Within r2SCAN ΔSCF, tin on the gallium site (Sn_{Ga}) in monoclinic InGaZnO4 (No. 10) (Ga and Zn ordered in rows, charge +1, atom: O with 1 Ga at 1.91 Å, 1 Sn at 1.99 Å and 2 Zn at 2.01 to 2.39 Å, 2.0 Å from the defect) (remark: such values missed their lab check) is found to have a core-level O 1s binding-energy shift (relative to the same site in the perfect crystal) of 0.74 eV, a core-level O 1s binding-energy shift (relative to the mean over O's sites in the perfect crystal) of 1.01 eV, an initial-state part of the O 1s shift (relative to the same site in the perfect crystal) of 0.80 eV and a final-state (screening) part of the O 1s shift (relative to the same site in the perfect crystal) of -0.06 eV. Within HSE06 ΔSCF on r2SCAN geometries, a defect pair of a gallium vacancy and silicon on the gallium site (V_{Ga}–Si_{Ga}) in beta-Ga2O3 (No. 12) (charge -2, on the Ga site with 4 O at 1.84 to 1.87 Å, atom: O with 3 Ga at 1.89 to 1.94 Å, 2.0 Å from the defect) (remark: such values missed their lab check) is found to have a core-level O 1s binding-energy shift (relative to the same site in the perfect crystal) of -1.98 eV and a core-level O 1s binding-energy shift (relative to the mean over O's sites in the perfect crystal) of -1.88 eV. An O atom (bonded to 1 Si at 1.66 Å and 2 Hf at 2.16 to 2.35 Å; 3.1 Å from the defect's centre; 0.4 Å into the monoclinic HfO2 from the interface) at an O vacancy (charge +2; 1.8 Å into the monoclinic HfO2 from the interface) in a stack of monoclinic HfO2(001) on amorphous SiO2 was studied in r2SCAN ΔSCF on HSE06 geometries (remark: atoms' shifts narrowly missed their lab check; one small model of the interface; atoms move off their sites), where its core-level O 1s binding-energy shift (relative to the same atom without the defect) equals 0.51 eV. An O atom (bonded to 3 Al at 1.78 to 1.86 Å; 5.3 Å from the defect's centre; 3.4 Å into the amorphous Al2O3 from the interface at the Ga face (0001) of Al0.25Ga0.75N) at an O vacancy (charge 0; 4.8 Å into the amorphous Al2O3 from the interface at the Ga face (0001) of Al0.25Ga0.75N) in a stack of Al2O3 on Al0.25Ga0.75N(0001) was studied in HSE06 ΔSCF (remark: atoms' shifts narrowly missed their lab check; one small model of the interface; the glass has partly ordered; atoms move off their sites), where its core-level O 1s binding-energy shift (relative to the same atom without the defect) equals 0.17 eV.